When hexagonal CsNi4Sc16Ge4Te16 [P-6m2] is calculated with r2SCAN+rVV10, the Wulff-shape surface energy Σγ_hkl A_hkl/ΣA_hkl is 0.34 J m-2, the Wulff area ratio A_{hkl}/A_total for the dominant form is 75 %, the degree of flatness of the equilibrium particle shape is 5.18, the degree of elongation of the equilibrium particle shape is 1, the sphericity of the equilibrium crystal shape is 0.59 and the energy of formation for a particle 5 nanometres in size is -1.135 eV per atom.
When tetragonal Pr2NiO4 [I4/mmm] is calculated with DFT-r2SCAN, the Wulff-shape surface energy Σγ_hkl A_hkl/ΣA_hkl is 1.13 J m-2, the Wulff area ratio A_{hkl}/A_total for the dominant form is 45 %, the degree of flatness of the equilibrium particle shape is 1, the degree of elongation of the equilibrium particle shape is 1.45 and the energy of formation for a particle 5 nanometres in size is -2.744 eV per atom.